Relaxed structures from a DFT study of interstitial F at the 1/2⟨111⟩ 71° mixed dislocation in Ta (Im-3m)

They can include metastable forms and reference structures, such as a clean host or a free molecule. Learned potentials proposed many of the starting structures, and made any amorphous part.

The defect in the perfect supercell (FTa216), relaxed in PBEsol with the first 21 atoms held:
217
Lattice="21.4369 0 -0.9474 12.0583 20.8855 0 0 0 8.5265" pbc="T T T"
Ta 8.039 9.283 0
Ta 20.097 16.244 0
Ta 10.719 9.283 0.947
Ta 18.757 13.924 0.947
Ta 9.379 6.962 1.895
Ta 25.456 11.603 1.895
Ta 21.437 13.924 1.895
Ta 8.039 9.283 2.842
Ta 20.097 16.244 2.842
Ta 10.719 9.283 3.79
Ta 18.757 13.924 3.79
Ta 9.379 6.962 4.737
Ta 25.456 11.603 4.737
Ta 21.437 13.924 4.737
Ta 8.039 9.283 5.684
Ta 20.097 16.244 5.684
Ta 10.719 9.283 6.632
Ta 18.757 13.924 6.632
Ta 9.379 6.962 7.579
Ta 25.456 11.603 7.579
Ta 21.437 13.924 7.579
Ta 8.036 0 0.001
Ta 4.024 2.317 0.017
Ta 12.056 2.324 -0.004
Ta 20.12 2.358 -0.026
Ta 8.042 4.641 0.002
Ta 16.077 4.635 0.016
Ta 4.027 6.966 0.006
Ta 12.058 6.963 0.001
Ta 20.095 6.98 0.018
Ta 16.076 9.282 0.006
Ta 24.121 9.288 0.001
Ta 12.06 11.599 -0.003
Ta 20.095 11.609 0.003
Ta 16.079 13.924 -0.001
Ta 24.111 13.92 -0.002
Ta 12.064 16.228 -0.02
Ta 28.117 16.213 -0.014
Ta 16.078 18.566 -0.001
Ta 24.102 18.559 -0.006
Ta 28.059 20.865 -0.046
Ta 30.647 20.596 0.705
Ta 10.712 0.002 0.944
Ta 14.724 2.328 0.94
Ta 10.718 4.642 0.947
Ta 6.705 6.963 0.95
Ta 6.698 11.597 0.945
Ta 14.738 11.603 0.947
Ta 22.777 11.605 0.949
Ta 10.721 13.91 0.94
Ta 26.79 13.915 0.944
Ta 14.742 16.243 0.944
Ta 22.767 16.24 0.944
Ta 10.736 18.489 0.899
Ta 26.763 18.542 0.929
Ta 18.756 18.566 0.948
Ta 6.701 2.32 0.953
Ta 2.698 4.646 0.966
Ta 18.76 4.658 0.972
Ta 14.735 6.963 0.95
Ta 22.79 6.982 0.958
Ta 18.754 9.294 0.956
Ta 14.733 20.881 0.964
Ta 5.361 -0.001 1.897
F 19.431 1.159 1.894
Ta 1.356 2.332 1.918
Ta 9.379 2.321 1.895
Ta 17.352 2.356 1.894
Ta 5.373 4.645 1.903
Ta 13.389 4.646 1.896
Ta 21.481 4.715 1.904
Ta 17.415 6.973 1.906
Ta 5.361 9.284 1.897
Ta 13.397 9.284 1.896
Ta 21.437 9.299 1.901
Ta 9.379 11.594 1.892
Ta 17.416 11.607 1.896
Ta 13.402 13.918 1.891
Ta 9.373 16.205 1.876
Ta 17.419 16.242 1.893
Ta 25.441 16.238 1.887
Ta 29.431 18.491 1.885
Ta 13.411 18.556 1.887
Ta 21.431 18.566 1.892
Ta 25.443 20.883 1.882
Ta 8.039 0 2.843
Ta 12.057 2.322 2.84
Ta 8.045 4.641 2.845
Ta 16.066 4.65 2.85
Ta 4.035 6.968 2.85
Ta 12.057 6.965 2.844
Ta 16.073 9.289 2.845
Ta 24.123 9.291 2.845
Ta 12.06 11.6 2.841
Ta 20.097 11.613 2.845
Ta 8.04 13.908 2.835
Ta 16.079 13.922 2.841
Ta 24.115 13.922 2.84
Ta 12.061 16.234 2.83
Ta 28.123 16.224 2.831
Ta 16.087 18.56 2.841
Ta 24.103 18.562 2.834
Ta 12.125 20.85 2.842
Ta 28.119 20.874 2.82
Ta 4.032 2.324 2.854
Ta 20.103 7.002 2.861
Ta 20.266 2.611 3.083
Ta 10.717 0.001 3.784
Ta 6.706 2.319 3.793
Ta 14.743 2.325 3.773
Ta 10.72 4.641 3.789
Ta 2.712 4.664 3.808
Ta 18.74 4.718 3.838
Ta 6.709 6.966 3.793
Ta 14.734 6.963 3.793
Ta 22.797 6.993 3.804
Ta 18.754 9.297 3.796
Ta 6.699 11.601 3.788
Ta 14.737 11.604 3.789
Ta 22.778 11.609 3.792
Ta 10.722 13.913 3.78
Ta 26.792 13.918 3.788
Ta 14.741 16.243 3.786
Ta 22.771 16.244 3.787
Ta 10.716 18.549 3.764
Ta 18.758 18.564 3.79
Ta 26.778 18.56 3.771
Ta 30.793 20.848 3.815
Ta 14.753 20.878 3.797
Ta 13.393 0.004 4.72
Ta 9.381 2.321 4.736
Ta 17.421 2.333 4.739
Ta 5.374 4.648 4.743
Ta 13.397 4.64 4.738
Ta 5.365 9.287 4.739
Ta 13.397 9.283 4.738
Ta 21.439 9.302 4.745
Ta 9.381 11.598 4.733
Ta 17.415 11.608 4.74
Ta 13.399 13.924 4.731
Ta 9.38 16.227 4.718
Ta 17.418 16.243 4.736
Ta 25.449 16.24 4.73
Ta 29.463 18.544 4.71
Ta 13.399 18.571 4.72
Ta 21.434 18.565 4.734
Ta 17.42 20.882 4.741
Ta 1.417 2.341 4.783
Ta 21.468 4.694 4.777
Ta 17.411 6.979 4.756
Ta 28.129 20.874 5.646
Ta 0.01 0.01 5.687
Ta 8.039 0 5.684
Ta 4.039 2.326 5.705
Ta 12.059 2.322 5.678
Ta 8.045 4.641 5.688
Ta 16.077 4.644 5.697
Ta 4.036 6.973 5.693
Ta 12.056 6.962 5.687
Ta 20.094 6.991 5.708
Ta 16.073 9.286 5.69
Ta 24.12 9.287 5.691
Ta 12.06 11.602 5.683
Ta 20.096 11.61 5.689
Ta 8.038 13.916 5.677
Ta 16.077 13.925 5.683
Ta 24.114 13.922 5.681
Ta 12.063 16.243 5.669
Ta 28.133 16.24 5.676
Ta 16.076 18.563 5.685
Ta 24.107 18.565 5.675
Ta 20.111 2.349 5.754
Ta 2.682 -0.001 6.641
Ta 10.713 0.002 6.625
Ta 6.704 2.319 6.638
Ta 14.735 2.321 6.623
Ta 10.719 4.64 6.631
Ta 6.707 6.964 6.636
Ta 14.735 6.962 6.637
Ta 22.78 6.966 6.639
Ta 18.754 9.289 6.642
Ta 6.699 11.602 6.629
Ta 14.738 11.603 6.631
Ta 22.776 11.605 6.635
Ta 10.722 13.918 6.621
Ta 26.792 13.919 6.625
Ta 14.741 16.244 6.626
Ta 22.769 16.243 6.627
Ta 10.711 18.555 6.591
Ta 18.757 18.566 6.633
Ta 26.769 18.553 6.608
Ta 30.802 20.859 6.562
Ta 2.706 4.653 6.655
Ta 18.764 4.652 6.672
Ta 29.445 18.513 7.538
Ta 5.358 -0.001 7.585
Ta 1.345 2.332 7.617
Ta 9.379 2.321 7.579
Ta 17.408 2.31 7.576
Ta 5.368 4.641 7.588
Ta 13.399 4.644 7.578
Ta 21.449 4.662 7.605
Ta 17.412 6.964 7.594
Ta 5.361 9.284 7.582
Ta 13.399 9.281 7.581
Ta 21.437 9.291 7.586
Ta 9.38 11.596 7.575
Ta 17.416 11.605 7.581
Ta 13.402 13.92 7.572
Ta 9.381 16.216 7.555
Ta 17.419 16.244 7.577
Ta 25.44 16.234 7.57
Ta 13.398 18.563 7.566
Ta 21.431 18.565 7.576
Ta 25.436 20.88 7.559
Ta 8.036 13.905 8.518
Ta 12.054 20.872 8.524
